Computed values

NbWMo2Si8 in P4/mmm / rev-vdW-DF2 / average volume per atom 13.9 Å³ per atom
In4P3As in P3m1, +0.8% [0001] uniaxial strain / PBEsol+D3 / average volume per atom 26.1 Å³ per atom
YScCS in P-3m1 / HSE06 / average volume per atom 17.1 Å³ per atom
V4GaGeC2 in P-6m2 / r2SCAN / average volume per atom 11.8 Å³ per atom
CoSb2 in I4/mcm / HSE06 / average volume per atom 18.6 Å³ per atom
ScTiSnN in P-6m2 / r2SCAN / average volume per atom 15.5 Å³ per atom
ScBr2Cl in P1 / LDA / average volume per atom 26.6 Å³ per atom
Zn4HgSeTe4 in I-4 / PBEsol / average volume per atom 27.8 Å³ per atom